| Formula | Space group | System | Method | Remark | Result | expt. |
|---|---|---|---|---|---|---|
| MoO3 | P6/mmm | - | r²SCAN+rVV10 | - | electronic density of states near the Fermi level (within about 0.2 eV) 0.153 states/eV per atom; mean Fermi speed 5.973 10⁵ m/s | - |
| UPd2Ga3 | P6/mmm | - | PBEsol+D3(BJ) | not the ground state | electronic density of states near the Fermi level (within about 0.2 eV) 1.499 states/eV per atom; near-EF spin polarization 75.52 %; highest spin moment of any atom 2.044 μB | UPd2Ga3 (BaB2Pt3 type, P63/mmc): ordered moment = 0.5 μB (for U, neutron diffraction) |
| B2 SnTe | - | - | DFT-r2SCAN | - | electronic density of states near the Fermi level (within about 0.2 eV) 0.657 states/eV per atom; mean Fermi speed 7.441 10⁵ m/s | - |
| Ti2IrRhCo2Al2 | P-4m2 | - | PBEsol+SOC | - | electronic density of states near the Fermi level (within about 0.2 eV) 0.501 states/eV per atom; highest spin moment of any atom 0.892 μB; maximum absolute m_orb over all atomic sites 0.020 μB | - |
| Ge3C2 | I-4m2 | - | DFT-r2SCAN | doubtful | electronic density of states near the Fermi level (within about 0.2 eV) 0.308 states/eV per atom | - |
| BaNiO3 | Pm-3m | - | DFT-r2SCAN | doubtful | electronic density of states near the Fermi level (within about 0.2 eV) 0.942 states/eV per atom | - |
| CsCl-type CoSi | Pm-3m | - | r²SCAN+SOC | - | electronic density of states near the Fermi level (within about 0.2 eV) 0.521 states/eV per atom; highest spin moment of any atom 0.941 μB; maximum absolute m_orb over all atomic sites 0.017 μB | - |
| Pd4Ni | I4/mmm | - | HISS | - | electronic density of states near the Fermi level (within about 0.2 eV) 0.372 states/eV per atom; near-EF spin polarization -55.09 %; highest spin moment of any atom 1.452 μB | - |
| TiCu3 | Pm-3m | - | DFT-HSE06 | - | electronic density of states near the Fermi level (within about 0.2 eV) 0.626 states/eV per atom; near-EF spin polarization 36.32 %; highest spin moment of any atom 1.498 μB | - |
| Ga4P3N | Pm-3m | constrained to the Ga4As3N lattice | DFT (LDA) | doubtful | electronic density of states near the Fermi level (within about 0.2 eV) 0.518 states/eV per atom | - |
| Ir3PdCu2 | P4mm | - | BLYP | - | electronic density of states near the Fermi level (within about 0.2 eV) 1.060 states/eV per atom | - |
| Re5Si | Cmmm | constrained to the Re5Ga lattice | WC | - | electronic density of states near the Fermi level (within about 0.2 eV) 1.029 states/eV per atom | - |
| HfMnCoSn | F-43m | - | DFT-PBEsol | - | electronic density of states near the Fermi level (within about 0.2 eV) 0.284 states/eV per atom; mean Fermi speed 1.610 10⁵ m/s; G_Hill 102.7 GPa; E_VRH 260.8 GPa; elastic stiffness c11 324.5 GPa; elastic stiffness c12 120.7 GPa | - |
| MnCo | Pm-3m | [001] axis strained uniaxially by +1.5% | DFT-PBEsol | - | electronic density of states near the Fermi level (within about 0.2 eV) 0.906 states/eV per atom; mean Fermi speed 3.181 10⁵ m/s; near-EF spin polarization 81.27 %; highest spin moment of any atom 2.741 μB; magnetocrystalline anisotropy energy (MAE, easy axis positive) 0.012 meV/atom; magnetocrystalline anisotropy energy density (positive for an easy axis) 0.171 MJ/m³ | - |
| LaIr2Zn2 | I4/mmm | - | DFT-HSE06 | - | electronic density of states near the Fermi level (within about 0.2 eV) 0.310 states/eV per atom | - |
| Pd5Mg | C2/m | - | DFT-HSE06 | - | electronic density of states near the Fermi level (within about 0.2 eV) 0.764 states/eV per atom | - |
| BaLaFeBiO6 | Cm | - | PBEsol+SOC | - | electronic density of states near the Fermi level (within about 0.2 eV) 0.126 states/eV per atom; highest spin moment of any atom 3.533 μB; maximum absolute m_orb over all atomic sites 0.030 μB | - |
| Sc3S | R-3c | - | mBEEF | doubtful: the average over energy may be far from the value at the Fermi level itself, and can even change the other way | electronic density of states near the Fermi level (within about 0.2 eV) 1.142 states/eV per atom | - |
| Mo2Au | I4/mmm | constrained to the Ta2Au lattice | DFT-r2SCAN | - | electronic density of states near the Fermi level (within about 0.2 eV) 0.893 states/eV per atom; mean Fermi speed 4.370 10⁵ m/s | - |
| SnIrF6 | R-3 | constrained to the PbIrF6 lattice | DFT-r2SCAN | - | electronic density of states near the Fermi level (within about 0.2 eV) 0.172 states/eV per atom; near-EF spin polarization 25.50 %; highest spin moment of any atom 0.297 μB | - |
| Ir3GaC | Pm-3m | - | HSEsol+SOC | - | electronic density of states near the Fermi level (within about 0.2 eV) 0.155 states/eV per atom | - |
| Hf3Zr3PtSb2 | P-62m | +1% biaxial strain in the (0001) plane | DFT-HSE06 | - | electronic density of states near the Fermi level (within about 0.2 eV) 0.407 states/eV per atom; energy relative to the unstrained structure 3.408 meV/atom; ⟨σ∥⟩ (tension positive) 2.438 GPa | - |
| α′-Ag3In | - | [111] axis strained by +3.6%, remaining dimensions unchanged | DFT-PBEsol | - | electronic density of states near the Fermi level (within about 0.2 eV) 0.299 states/eV per atom; mean Fermi speed 12.25 10⁵ m/s; energy relative to the unstrained structure 10.82 meV/atom; uniaxial stress σ (positive in tension) 4.917 GPa | - |
| Nb3MnFe2 | P4/mmm | - | DFT (LDA) | - | electronic density of states near the Fermi level (within about 0.2 eV) 0.769 states/eV per atom; near-EF spin polarization 49.44 %; highest spin moment of any atom 1.114 μB | - |